| Compound | Symmetry | System | Functional | Remark | Result |
|---|---|---|---|---|---|
| alpha-quartz SiO2 | P3221 | C on O's site next to Ga on Si's site, in its lowest form at each charge | r2SCAN meta-GGA | the pair may not be bound; depends on the cell's size; not checked against measurements | relaxation volume of the defect with charge -2, electron chemical potential at the VBM 2.1 Å^3; relaxation volume (charge state -2, electron reservoir at the CBM) -27.8 Å^3 |
| abstraction reaction SiH(CH3)3 + CH3 → SiH(CH2)(CH3)2 + CH4 in the gas phase | - | - | transition-state theory with Eckart tunneling on ωB97M-V//ωB97X-D3(BJ) | - | decadic logarithm of the reaction rate constant in cm³ per molecule per second at 100 °C in the high-pressure limit -18.8; decadic logarithm of the reaction rate constant in cm³ per molecule per second at 200 °C in the high-pressure limit -17.7; decadic logarithm of the reaction rate constant in cm³ per molecule per second at 300 °C in the high-pressure limit -16.8; decadic logarithm of the reaction rate constant in cm³ per molecule per second at 400 °C in the high-pressure limit -16.2 |
| reaction Mo((CH3)3CN)2Cl2* → Mo((CH3)3CN)2Cl* + Cl* on Mo(110) precovered with 3.4 C2H5 per nm² | - | cell cross-section 1.75 nm^2 | RPBE//rev-vdW-DF2 | the saddle has no imaginary mode on a rigid slab | apparent activation barrier, referenced to the gas-phase reactant -0.05 eV |
| amorphous In-Zn oxide (In:Zn = 2:1) | - | O atom (bonded to 3 In and 1 Zn at 2.18 to 2.28 Å), defect-free, quenched sample 5 | LAK on r²SCAN geometries | such values missed their lab check; a learned potential made the glass | ¹⁷O C_Q 2.71 MHz |
| atomic nitrogen adsorbed on the Rh(111) surface at a cyclopentadienyl precoverage of 1.9 nm⁻² | - | cell cross-section 1.57 nm^2 | rev-vdW-DF2 | - | d_min(N–Rh), adsorbate N to surface Rh 1.90 Å |
| C occupying Si sites at the coincidence-lattice interface of tetragonal WSi2(110) against N-terminated TiN(111) | - | solute coverage 1 atom per 0.71 nm², 4:9 coincidence cell, 0.2° rotation, TiN strained 1.2% and 0.4% | DFT (PBEsol) | the same calculation in r2SCAN missed its lab check; an idealized interface, with no sites tried inside the TiN; the fracture surfaces are metastable | change in Griffith work of interfacial separation per solute atom (Rice-Wang, negative if embrittling), solute on the WSi2 fracture surface -0.22 eV |
| ruthenium monosilicide (RuSi) | No. 221 | W(Ru) | PBEsol on r²SCAN geometries | not checked against measurements; may not be converged with the cell's size | dissolution energy of W with elemental bulk W and Ru as reference states 1.40 eV |
| vanadium disilicide (VSi2) | No. 180 | one C atom captured by the V monovacancy, 4 Si and 1 V around C, counting the energy to form the vacancy, diamond as the C source, removed V placed in a pure V reservoir | PBEsol on rescaled r²SCAN geometries | not checked against measurements | heat of solution without zero-point correction 5.20 eV |